Crystal; Space group; System; Theory; Remark; Result
tetragonal tin monoxide; -; -2.25% biaxial strain in the (001) plane; r2SCAN+rVV10; -; "density of states within about 0.2 eV of the Fermi level 0.061 states/eV per atom; energy relative to the unstrained cell 11.39 meV/atom; mean in-plane stress, positive in tension -4.788 GPa"
tetragonal strontium carbide; -; -; PBE; -; "elastic constant C11 83.13 GPa; elastic constant C12 27.55 GPa; elastic constant C13 16.40 GPa; elastic constant C33 177.2 GPa; elastic constant C44 -3.17 GPa"
NaLaTi2O6 (sodium lanthanum titanate); Pmm2; at 2.5 GPa; PBE; doubtful; hole mass (harmonic mean over directions) 1.401 m_e
AuAgSn2; P3m1; -; PBEsol; -; volume 22.7 Å³/atom
MgFeO3; R-3; +1% biaxial strain in the (0001) plane; PBE; -; calculated band gap 0.00 eV
ordered Ta0.25Nb0.75Se2; P2/m; +1.5% uniaxial strain along [100]; GFN1-xTB (tight binding); -; "density of states within about 0.4 eV of the Fermi level 1.231 states/eV per atom; energy relative to the unstrained cell 1.180 meV/atom; uniaxial stress, positive in tension 1.509 GPa"
GeSe (germanium selenide); -; two-dimensional crystal; PBE; -; electron affinity 3.39 eV
SnGe2; Pnnm; -; r2SCAN; -; volume 23.4 Å³/atom
Ti2AgIn; P4mm; -; LDA; -; lowest optical phonon at the zone centre (negative if imaginary) 122.3 cm⁻¹
hexagonal boron nitride; -; -1% biaxial strain in the (0001) plane; rev-vdW-DF2; -; strain normal to the (0001) plane -0.158 %
Ti2Si3C5; R3m; -1.2% biaxial strain in the (0001) plane; r2SCAN; -; volume 11.2 Å³/atom
L10 PdFe; P4/mmm; spins ferromagnetic; LDA; -; calculated band gap 0.00 eV
hcp iron; P63/mmc; +3% uniaxial strain along [11-20]; PET-OMAD-S (machine-learned potential); -; "energy relative to the unstrained cell 11.49 meV/atom; uniaxial stress, positive in tension 11.94 GPa"
Ba2SrSn3O9; P4/mmm; +1.5% biaxial strain in the (001) plane; PBEsol; -; volume 14.1 Å³/atom
LaYTe6; -; two-dimensional crystal, +1.5% biaxial strain in its plane; PET-OMat-S (machine-learned potential); -; "energy relative to the unstrained cell 5.631 meV/atom; mean in-plane stress, positive in tension 2.419 N/m"
GeSi3C6; R3m; at 1.5 GPa; GFN1-xTB (tight binding); -; density of states within about 0.2 eV of the Fermi level 0.163 states/eV per atom